Computed values

With a mean-field microkinetic model on r²SCAN+rVV10//rev-vdW-DF2 (worse than guessing on published processes), we obtain for the ZrF₄-then-SiH₄ thermal ALD process for ZrSi₂ on Si-terminated ZrSi₂(021) (axes c < a < b) (doses: 10 Pa for 2 s then 100 Pa for 10 s, with 5 s purges) (remark: this model missed its lab check; some by-products' volatility is assumed; no growth of ZrSi2, with solid ZrF4 favoured; that may be false, as this functional puts deposition too far uphill; not yet steady) a net number of Si atoms deposited per unit area per cycle at 100 °C of 0.00 atoms/nm² and a net number of Zr atoms deposited per unit area per cycle at 100 °C of 0.00 atoms/nm².

With a mean-field microkinetic model on r²SCAN+rVV10//rev-vdW-DF2 (worse than guessing on published processes), we obtain for thermal ALD of TiSi on Si-terminated TiSi(210) (axes b < c < a) from Ti(N(CH3)2)4, then SiHCl3, then H2 (doses: 10 Pa for 2 s then 100 Pa for 10 s then 100 Pa for 10 s, with 5 s purges) (remark: this model missed its lab check; growth from the precursor alone may be false; the model has no sink for the precursor's carbon, so any that stays limits growth; some by-products' volatility is assumed; saturation is unsure, as dense layers rebuild the surface; no growth of TiSi, with solid TiN favoured; that may be false, as this functional puts deposition too far uphill) a net number of Si atoms deposited per unit area per cycle at 100 °C of 0.00 atoms/nm², a net number of Ti atoms deposited per unit area per cycle at 100 °C of 0.00 atoms/nm², a net number of Si atoms deposited per unit area per cycle at 200 °C of 0.11 atoms/nm² and a net number of Ti atoms deposited per unit area per cycle at 200 °C of 0.11 atoms/nm².

Calculations on two-step thermal ALD of TiSi₂ (TiF₄ → SiH₂Cl₂) on the Si-terminated (021) face of C49-TiSi₂ (axis convention a < c < b) (doses: 10 Pa for 2 s then 100 Pa for 10 s, with 5 s purges) with a mean-field microkinetic model on r²SCAN+rVV10//rev-vdW-DF2 (worse than guessing on published processes) (remark: this model missed its lab check; some by-products' volatility is assumed; saturation is unsure, as dense layers rebuild the surface; self-limited growth; the amount may depend on the film's assumed reach) yield a net number of Si atoms deposited per unit area per cycle at 300 °C of 2.2 atoms/nm² and a net number of Ti atoms deposited per unit area per cycle at 300 °C of 1.1 atoms/nm².